transition-state theory on rev-vdW-DF2//r²SCAN+rVV10 (no better than guessing on published processes) gives the initial uptake of tricarbonyl(trimethylenemethane)ruthenium after the inhibitor butylphosphonic acid (100 Pa; a full layer wherever it stays) on bare Ru(0001) as against amorphous HfO₂ with 6.7 × 10¹⁴ OH/cm² (precursor pressure of 10 Pa) (remark: this method missed its lab check on sticking probabilities; first steps on ideal surfaces, not a film's selectivity; one patch of a glass that a learned potential made; this approach missed its lab check on selectivity; uptake on HfO2 may be too high; uptake on Ru(0001) is rough) a log10(R_Ru(0001)/R_HfO₂) for uptake at 150 °C of -43.6 and a log10(R_Ru(0001)/R_HfO₂) for uptake at 250 °C of -35.4.